Simulation summary

* ScMn6Ga2Ge4 (P6/mmm, No. 191): DFT (PBE) volume 14.2 A^3/atom
* MnOF (P41212, No. 92): r2SCAN+U volume 10.8 A^3/atom
* EuAlF5 (C2/c, No. 15): DFT (PBE) volume 15.2 A^3/atom
* Li2Pd5F12 (R-3, No. 148): r2SCAN meta-GGA volume 12.8 A^3/atom